First-principles data

| Formula | System | Functional | Remark | Minimum H(molecule)–C(surface) distance [Å] | Adsorbate net charge from Bader analysis [e] |
|---|---|---|---|---|---|
| bare W(110) | H2 adsorbed on a full inhibitor layer of pyridine (bound by pyridine → C5H4N* + ½ H2; 4.7 per nm²), 1.48 nm² cell | r2SCAN+rVV10 | - | 2.79 | -0.01 |
| clean Mo(110) | H2O adsorbed on a full inhibitor layer of butylphosphonic acid (bound by BuPO3H2 → PC4H10O3* + ½ H2; 5.9 per nm²), A = 1.54 nm² per cell | r2SCAN+rVV10 | includes a rearrangement of the surface | 2.43 | -0.01 |
| amorphous Al2O3 with 7.2 OH/nm² | H2 adsorbed on a full inhibitor layer of aniline (bound by aniline + OH* → C6H6N* + H2O; 4.5 per nm²), A = 1.11 nm² per cell | r2SCAN+rVV10 | one patch of a glass that a learned potential made; the slab has a lower form | 2.60 | -0.01 |